Simulation summary

| formula | functional | remark | out-of-plane high-frequency dielectric constant of the film |
|---|---|---|---|
| film of calcium zirconate (010) on vanadium nitride (100) | r²SCAN+rVV10 | this method missed its lab check | 4.23 |